DFT results

crystal	symmetry	case	theory	remark	result
L12 PdFe3	-	(111) surface plane, 8.6 Å slab	r²SCAN	-	density of states within about 0.2 eV of the Fermi level 1.122 states/eV per atom; spin polarisation near the Fermi level -69.19 %; largest spin moment on one atom 3.152 μB
TaTiS2	Imm2, orthorhombic	(100) surface plane, 4.9 Å slab	PBEsol	-	density of states within about 0.2 eV of the Fermi level 0.537 states/eV per atom
hcp Ir	P63/mmc	(0001) surface, 6.7 Å film	r²SCAN	-	density of states within about 0.2 eV of the Fermi level 1.569 states/eV per atom
ordered Zr0.5Ti0.5SeTe	Pm, monoclinic	free-standing 2D crystal, 3-layer stack	PBE+D3(BJ)	doubtful	density of states within about 0.2 eV of the Fermi level 0.290 states/eV per atom